DFT results

compound; symmetry; system; method; remark; atomic volume [Å³ per atom]
W2MoGe2Si4; Cm; -4.5% uniaxial strain along [010]; MACE-MPA-0 (machine-learned potential); -; 13.8
hexagonal Pt3Ru5; P-6m2, no. 187; +2% equibiaxial strain in (0001); GGA-PBEsol; -; 14.3
hexagonal Ir3LaSi2; P6/mmm, no. 191; -; PET-MAD-S 1.6 (machine-learned potential); -; 16.9
hexagonal Mo2ZrN3; P6322, no. 182; +1.2% equibiaxial strain in (11-20); LDA; -; 10.5
hexagonal beryllium selenide (BeSe); P63/mmc, no. 194; -; PET-OMat-S (machine-learned potential); -; 14.9
B2NAs; P-6m2; -; rev-vdW-DF2; -; 14.6
rhombohedral VAgTe2; R-3m, no. 166; -; GGA-PBEsol; not the ground state; 22.9
Ti2Si3C5; P3m1; at 2 GPa; r²SCAN; -; 11.3